DFT results

D024 Pd₃Zr (0001) (space group No. 194) (11.5 Å slab) was studied in WC, where its electronic density of states near the Fermi level (within about 0.2 eV) equals 0.211 states/eV per atom. Al₃Ru (space group No. 136) was studied in HSE06, where its calculated energy band gap equals 0.53 eV.